{"formula": "orthorhombic RhMg2Sr", "sg": "Cmcm", "case": "(001) surface plane, 16.0 Å film", "xc": "DFT-LDA", "remark": "doubtful: it includes the strain energy of another functional's geometry", "surface energy σ [J/m^2]": 0.83}
{"formula": "Al3PAs2", "sg": "C2", "case": "(100) surface, 5.9 Å film", "xc": "DFT (PBEsol)", "surface energy σ [J/m^2]": 0.94}